First-principles data

| crystal | space group | system | functional | surface energy [J/m2] |
|---|---|---|---|---|
| monoclinic Pt2GeSi | #11 | (010) face, 7.3 Å film | DFT-PBE | 1.22 |